First-principles data

- tetragonal TiCrH4 (titanium chromium hydride) (P4/mmm, #123): r2SCAN formation energy from the elements -0.28 eV per atom
- trigonal Mg2In6Bi intermetallic (P-31m, #162): PBE shear modulus G 4 GPa, Young's modulus of elasticity 11 GPa
- orthorhombic Mg2RhB2 (magnesium rhodium boride) (Immm, #71): r2SCAN net spin moment 0.00 μB/atom
- triclinic Na4CdO3 (sodium cadmium oxide) (P-1, #2): r2SCAN volumetric mass density 3.52 g/cm^3, crystal binding energy relative to isolated atoms 3.07 eV per atom